DFT results

Formula  Space group  System  Functional  Remark  (+1/0) defect level above the top of the valence band [eV]  (+1/0) defect level below the bottom of the conduction band [eV]  (0/−2) defect level above the top of the valence band [eV]  (0/−2) defect level below the bottom of the conduction band [eV]
α-strontium metasilicate  C2/c, No. 15  O_i  HSE06  further charges may be stable  0.74  5.68  3.17  3.25